Simulation summary

| Formula | Space group | Theory | Result |
|---|---|---|---|
| La2Au2Ge3 | No. 63 | r²SCAN | n(Ge 4s) per atom summed over filled states 1.4; band center ε_4s − E_F of occupied Ge states -8.94 eV; n(Ge 4p) per atom summed over filled states 2.9; band center ε_4p − E_F of occupied Ge states -3.26 eV |
| YPt2Al2 | No. 139 | r²SCAN | n(Y 4d) per atom summed over filled states 1.9; band center ε_4d − E_F of occupied Y states -2.84 eV; n(Pt 5d) per atom summed over filled states 9.0; band center ε_5d − E_F of occupied Pt states -4.08 eV; n(Al 3p) per atom summed over filled states 2.2; band center ε_3p − E_F of occupied Al states -4.08 eV |
| Ca4Zn3F14 | P-62m | r²SCAN | n(Zn 3d) per atom summed over filled states 9.9; mean energy of the filled zinc 3d states measured from the valence band edge -2.95 eV; n(F 2p) per atom summed over filled states 5.8; mean energy of the filled fluorine 2p states measured from the valence band edge -2.27 eV |
| K2UCl4F2 | No. 2 | r²SCAN+U | n(Cl 3p) per atom summed over filled states 5.5; mean energy of the filled chlorine 3p states measured from the valence band edge -2.62 eV; n(F 2p) per atom summed over filled states 5.4; mean energy of the filled fluorine 2p states measured from the valence band edge -4.91 eV |
| La3NiAu | No. 12 | r²SCAN | n(La 5d) per atom summed over filled states 2.3; band center ε_5d − E_F of occupied La states -1.58 eV; n(La 4f) per atom summed over filled states 0.2; band center ε_4f − E_F of occupied La states -1.49 eV; n(Ni 3d) per atom summed over filled states 8.8; band center ε_3d − E_F of occupied Ni states -2.05 eV |
| Ho2OsGe2 | No. 12 | r²SCAN | n(Ho 5d) per atom summed over filled states 2.1; band center ε_5d − E_F of occupied Ho states -2.59 eV; n(Os 5d) per atom summed over filled states 7.1; band center ε_5d − E_F of occupied Os states -2.56 eV; n(Ge 4s) per atom summed over filled states 1.3; band center ε_4s − E_F of occupied Ge states -9.29 eV |
| K4Pa3ZrTe8 | No. 166 | r²SCAN+rVV10 | n(K 3p) per atom summed over filled states 6.0; band center ε_3p − E_F of occupied K states -15.30 eV; n(Pa 6d) per atom summed over filled states 2.6; n(Pa 5f) per atom summed over filled states 1.9; band center ε_5f − E_F of occupied Pa states -0.73 eV; n(Zr 4d) per atom summed over filled states 3.0 |
| HfNi3 | No. 166 | r²SCAN | n(Hf 5d) per atom summed over filled states 3.2; band center ε_5d − E_F of occupied Hf states -3.33 eV; n(Ni 3d) per atom summed over filled states 8.8; band center ε_3d − E_F of occupied Ni states -2.28 eV |
| TiSnTe2 | No. 166 | r²SCAN+rVV10 | n(Ti 3d) per atom summed over filled states 2.9; band center ε_3d − E_F of occupied Ti states -2.26 eV; n(Sn 5s) per atom summed over filled states 1.8; band center ε_5s − E_F of occupied Sn states -6.57 eV; n(Sn 5p) per atom summed over filled states 2.1; band center ε_5p − E_F of occupied Sn states -2.51 eV |
| FrPbBi | No. 44 | r²SCAN+rVV10 | n(Pb 6s) per atom summed over filled states 1.8; mean energy of the filled lead 6s states measured from the valence band edge -7.77 eV; n(Pb 6p) per atom summed over filled states 2.5; mean energy of the filled lead 6p states measured from the valence band edge -1.59 eV; n(Bi 6s) per atom summed over filled states 1.8; mean energy of the filled bismuth 6s states measured from the valence band edge -10.37 eV |
| Pb2VO(AsO4)2 | P21/c | r²SCAN+U | n(As 4s) per atom summed over filled states 0.5; mean energy of the filled arsenic 4s states measured from the valence band edge -9.51 eV; n(As 4p) per atom summed over filled states 1.2; mean energy of the filled arsenic 4p states measured from the valence band edge -5.76 eV; n(O 2p) per atom summed over filled states 4.9; mean energy of the filled oxygen 2p states measured from the valence band edge -3.57 eV |
| PbTiO4 | No. 109 | r²SCAN | n(Pb 6s) per atom summed over filled states 0.9; mean energy of the filled lead 6s states measured from the valence band edge -7.19 eV; n(Pb 6p) per atom summed over filled states 0.8; mean energy of the filled lead 6p states measured from the valence band edge -3.72 eV; n(Ti 3d) per atom summed over filled states 1.9; mean energy of the filled titanium 3d states measured from the valence band edge -3.12 eV |
| Y2Cu4GaGe3 | No. 115 | r²SCAN | n(Ga 4p) per atom summed over filled states 2.4; band center ε_4p − E_F of occupied Ga states -3.73 eV; n(Ge 4s) per atom summed over filled states 1.4; band center ε_4s − E_F of occupied Ge states -9.17 eV; n(Ge 4p) per atom summed over filled states 3.3; band center ε_4p − E_F of occupied Ge states -3.38 eV |
| LaTa2Co9 | R-3m | r²SCAN | n(La 5d) per atom summed over filled states 2.8; band center ε_5d − E_F of occupied La states -3.06 eV; n(La 4f) per atom summed over filled states 0.3; band center ε_4f − E_F of occupied La states -2.05 eV; n(Ta 5d) per atom summed over filled states 4.1; band center ε_5d − E_F of occupied Ta states -2.72 eV |
| Ca2MgIr4Ga3 | No. 115 | r²SCAN | n(Ir 5d) per atom summed over filled states 8.4; band center ε_5d − E_F of occupied Ir states -2.14 eV; n(Ga 4s) per atom summed over filled states 1.3; band center ε_4s − E_F of occupied Ga states -6.90 eV; n(Ga 4p) per atom summed over filled states 2.4; band center ε_4p − E_F of occupied Ga states -3.21 eV |
| CoRhGe | No. 129 | r²SCAN | n(Ge 4p) per atom summed over filled states 2.9; band center ε_4p − E_F of occupied Ge states -4.42 eV |
| EuGa2 | No. 191 | r²SCAN | n(Eu 5d) per atom summed over filled states 1.5; band center ε_5d − E_F of occupied Eu states -2.47 eV; n(Eu 4f) per atom summed over filled states 6.8; band center ε_4f − E_F of occupied Eu states -0.28 eV; n(Ga 4s) per atom summed over filled states 1.0; band center ε_4s − E_F of occupied Ga states -6.60 eV |
| PtSnS | No. 29 | r²SCAN | n(Pt 5d) per atom summed over filled states 8.8; mean energy of the filled platinum 5d states measured from the valence band edge -3.35 eV; n(Sn 5s) per atom summed over filled states 1.4; mean energy of the filled tin 5s states measured from the valence band edge -7.15 eV; n(Sn 5p) per atom summed over filled states 2.3; mean energy of the filled tin 5p states measured from the valence band edge -3.50 eV |
| Y3Mg7Pt4 | No. 12 | r²SCAN | n(Y 4d) per atom summed over filled states 2.2; band center ε_4d − E_F of occupied Y states -2.39 eV; n(Pt 5d) per atom summed over filled states 9.3; band center ε_5d − E_F of occupied Pt states -3.50 eV |
| Pd2OF3 | Pm | r²SCAN | n(Pd 4d) per atom summed over filled states 8.2; band center ε_4d − E_F of occupied Pd states -3.06 eV; n(O 2p) per atom summed over filled states 4.7; band center ε_2p − E_F of occupied O states -4.26 eV; n(F 2p) per atom summed over filled states 5.6; band center ε_2p − E_F of occupied F states -5.31 eV |
| SnSbAsSe | No. 160 | r²SCAN+rVV10 | n(Sn 5s) per atom summed over filled states 1.8; mean energy of the filled tin 5s states measured from the valence band edge -5.94 eV; n(Sn 5p) per atom summed over filled states 1.9; n(Sb 5s) per atom summed over filled states 1.8; mean energy of the filled antimony 5s states measured from the valence band edge -8.60 eV; n(Sb 5p) per atom summed over filled states 2.9 |
| V6MoCr5 | No. 65 | r²SCAN | n(V 3d) per atom summed over filled states 3.9; band center ε_3d − E_F of occupied V states -1.58 eV; n(Mo 4d) per atom summed over filled states 5.5; band center ε_4d − E_F of occupied Mo states -2.14 eV; n(Cr 3d) per atom summed over filled states 5.2; band center ε_3d − E_F of occupied Cr states -1.62 eV |
| Zr6Tl2H | Fm-3m | r²SCAN | n(Zr 4d) per atom summed over filled states 3.1; band center ε_4d − E_F of occupied Zr states -1.49 eV; n(Tl 6s) per atom summed over filled states 1.2; band center ε_6s − E_F of occupied Tl states -7.56 eV; n(Tl 6p) per atom summed over filled states 2.5; band center ε_6p − E_F of occupied Tl states -2.38 eV |
| W3NiB3 | No. 63 | r²SCAN | n(W 5d) per atom summed over filled states 4.9; band center ε_5d − E_F of occupied W states -4.16 eV; n(Ni 3d) per atom summed over filled states 8.7; band center ε_3d − E_F of occupied Ni states -3.16 eV; n(B 2p) per atom summed over filled states 2.6; band center ε_2p − E_F of occupied B states -5.71 eV |
| BaCo2S3 | No. 63 | r²SCAN | n(Ba 5p) per atom summed over filled states 6.0; mean energy of the filled barium 5p states measured from the valence band edge -13.76 eV; n(Co 3d) per atom summed over filled states 7.5; mean energy of the filled cobalt 3d states measured from the valence band edge -2.84 eV; n(S 3p) per atom summed over filled states 5.0; mean energy of the filled sulfur 3p states measured from the valence band edge -3.73 eV |
| TlMn2Cl5 | No. 63 | r²SCAN+U+rVV10 | n(Tl 6s) per atom summed over filled states 2.0; mean energy of the filled thallium 6s states measured from the valence band edge -2.87 eV; n(Tl 6p) per atom summed over filled states 0.8; n(Mn 3d) per atom summed over filled states 5.2; mean energy of the filled manganese 3d states measured from the valence band edge -2.87 eV; n(Cl 3p) per atom summed over filled states 5.6 |
| Rh2PtGa2 | No. 164 | r²SCAN | n(Rh 4d) per atom summed over filled states 8.4; band center ε_4d − E_F of occupied Rh states -2.10 eV; n(Pt 5d) per atom summed over filled states 9.0; band center ε_5d − E_F of occupied Pt states -3.30 eV; n(Ga 4s) per atom summed over filled states 1.1; band center ε_4s − E_F of occupied Ga states -7.16 eV |
| In2GaSn3 | No. 65 | r²SCAN | n(Ga 4p) per atom summed over filled states 1.8; band center ε_4p − E_F of occupied Ga states -4.20 eV; n(Sn 5s) per atom summed over filled states 1.6; band center ε_5s − E_F of occupied Sn states -6.47 eV; n(Sn 5p) per atom summed over filled states 2.3; band center ε_5p − E_F of occupied Sn states -3.16 eV |
| Y3BiTe | No. 62 | r²SCAN+rVV10 | n(Te 5s) per atom summed over filled states 1.6; band center ε_5s − E_F of occupied Te states -12.70 eV; n(Te 5p) per atom summed over filled states 4.4; band center ε_5p − E_F of occupied Te states -4.48 eV |
| ordered RbAuSe0.5S0.5 | No. 38 | r²SCAN+rVV10 | n(S 3p) per atom summed over filled states 4.9; mean energy of the filled sulfur 3p states measured from the valence band edge -2.65 eV |
| BaRhBiSb | No. 63 | r²SCAN+rVV10 | n(Ba 5p) per atom summed over filled states 6.0; band center ε_5p − E_F of occupied Ba states -13.70 eV; n(Rh 4d) per atom summed over filled states 8.6; band center ε_4d − E_F of occupied Rh states -2.21 eV; n(Bi 6s) per atom summed over filled states 1.8; band center ε_6s − E_F of occupied Bi states -11.14 eV |
| Fe2PuCl8 | No. 12 | r²SCAN+U+rVV10 | n(Fe 3d) per atom summed over filled states 6.1; mean energy of the filled iron 3d states measured from the valence band edge -4.23 eV; n(Pu 6d) per atom summed over filled states 2.1; n(Pu 5f) per atom summed over filled states 5.0; mean energy of the filled plutonium 5f states measured from the valence band edge -1.35 eV; n(Cl 3p) per atom summed over filled states 5.4 |